According to r2SCAN+rVV10, orthorhombic In3Te [Imma] has a reflectivity at 450 nm of 69 %, a reflectivity at 550 nm of 66 %, a reflectivity at 633 nm of 63 % and a reflectivity at 650 nm of 62 %.
According to r2SCAN+rVV10, rhombohedral TaMo2Te4Se2 [R3m] has a Fermi-level DOS projected onto Ta 5d orbitals (per eV per Ta atom) of 0.89, a Fermi-level DOS projected onto Mo 4d orbitals (per eV per Mo atom) of 0.37, a Fermi-level DOS projected onto Te 5s orbitals (per eV per Te atom) of 0.005, a Fermi-level DOS projected onto Te 5p orbitals (per eV per Te atom) of 0.063 and a Fermi-level DOS projected onto Se 4p orbitals (per eV per Se atom) of 0.091.